compound & space group & system & theory & result \\
\hline
WMo$_2$ & No. 123 & fixed TaMo$_2$ cell & r2SCAN & density of states within about 0.2 eV of the Fermi energy 0.497 states/eV per atom; free-carrier plasma energy averaged over all directions 7.361 eV; intraband plasma frequency ω$_p$ (E ∥ ab) 7.380 eV; Drude plasma energy ħω_p along the c axis 7.324 eV; orientationally averaged ρλ figure of merit 7.520 10⁻¹⁶ Ω m²; product of resistivity and electron mean free path in the ab plane 7.558 10⁻¹⁶ Ω m² \\
TiZrIn & I4mm & - & PBEsol & density of states within about 0.2 eV of the Fermi energy 0.719 states/eV per atom; average v$_F$ 3.111 10⁵ m/s; free-carrier plasma energy averaged over all directions 3.355 eV; intraband plasma frequency ω$_p$ (E ∥ ab) 3.934 eV; Drude plasma energy ħω_p along the c axis 1.680 eV; orientationally averaged ρλ figure of merit 16.23 10⁻¹⁶ Ω m² \\
LuCoBN & P4/nmm & on the lattice of YCoBN & r2SCAN+rVV10 & density of states within about 0.2 eV of the Fermi energy 0.226 states/eV per atom \\
InZrAg & No. 194 & - & HSE06 & density of states within about 0.2 eV of the Fermi energy 0.576 states/eV per atom; G$_{VRH}$ 54.48 GPa; Hill-averaged Young's modulus 138.7 GPa; elastic stiffness constant C$_{11}$ 195.8 GPa; elastic stiffness constant C$_{12}$ 71.17 GPa; elastic stiffness constant C$_{13}$ 59.93 GPa \\
MgIr$_3$ & No. 44 & -0.75% (001) biaxial strain & HSE06 & density of states within about 0.2 eV of the Fermi energy 0.344 states/eV per atom; average v$_F$ 7.317 10⁵ m/s; energy relative to the unstrained structure 2.861 meV/atom; mean in-plane stress σ$_∥$ (positive = tensile) -4.286 GPa \\
ScAg$_2$In$_4$ & No. 123 & - & LDA & density of states within about 0.2 eV of the Fermi energy 0.369 states/eV per atom \\
L21 ScPt$_2$In & - & - & HISS & density of states within about 0.2 eV of the Fermi energy 0.315 states/eV per atom; average v$_F$ 10.23 10⁵ m/s \\
Hg5S2SeTe2 & C2/m & - & r2SCAN+rVV10 & density of states within about 0.2 eV of the Fermi energy 0.367 states/eV per atom \\
CMoNZr₂ & No. 5 & - & r2SCAN & density of states within about 0.2 eV of the Fermi energy 0.358 states/eV per atom \\
trivanadium silicide (V$_3$Si) & No. 221 & - & HSE06 & density of states within about 0.2 eV of the Fermi energy 0.881 states/eV per atom; average v$_F$ 2.457 10⁵ m/s \\
BaIrSiO$_6$ & No. 149 & +1% axial strain in the [11$\bar{2}$0] direction & vdW-DF-C09 & density of states within about 0.2 eV of the Fermi energy 0.663 states/eV per atom; spin polarization near the Fermi level 28.24 %; largest local magnetic moment (spin contribution) 0.602 μB \\
SrCdIn & No. 12 & - & r2SCAN & density of states within about 0.2 eV of the Fermi energy 0.424 states/eV per atom; free-carrier plasma energy averaged over all directions 3.596 eV; orientationally averaged ρλ figure of merit 24.03 10⁻¹⁶ Ω m² \\